Simulation summary

ZnIn2Se4 in I-4, +1% biaxial strain in the (001) plane
functional: HSE06@PBE
calculated E_gap: 1.71 eV
experiment: unstrained ZnIn2Se4 (defect chalcopyrite, I-4): band gap = 1.82 eV (photoelectric)

ordered Ge0.5Si2.5N4 in Pm, -2% biaxial strain in the (010) plane
functional: DFT-PBEsol
calculated E_gap: 3.73 eV

ordered Ge0.5Si0.5O2 in P321
functional: MS2
calculated E_gap: 4.32 eV

CdSnSe2 in R-3m
functional: revTPSS
remark: doubtful: the gap is so narrow that the bands may be crossed or inverted
calculated E_gap: 0.14 eV

ordered Hf0.5Zr0.5O2 in Pc
functional: WC
calculated E_gap: 3.91 eV

ordered Si0.5Ge0.375Sn0.125 in Pm, -1% biaxial strain in the (001) plane
functional: RPBE
calculated E_gap: 0.00 eV

ordered PbGe0.5Si0.5O4 in Cmm2, +1% biaxial strain in the (010) plane
functional: DFT (LDA)
calculated E_gap: 0.00 eV

SnGe2SiO8 in Pmmm, -0.75% biaxial strain in the (001) plane
functional: PBE0@PBE
calculated E_gap: 4.11 eV

A7 Sb, +1.5% uniaxial strain along [11-20]
functional: DFT (r2SCAN)
calculated E_gap: 0.00 eV
experiment: unstrained Sb (amorphous): band gap = 0.1 eV

Nb3MoN4 in Pmm2, +4.5% uniaxial strain along [010], other dimensions held
functional: DFT (r2SCAN)
calculated E_gap: 0.00 eV

Zn2SnGeO6 in R3
functional: mBJ
calculated E_gap: 2.64 eV

ordered Sn0.25Ge0.25Si0.5O2 in Pm
functional: DFT-PBE
calculated E_gap: 2.17 eV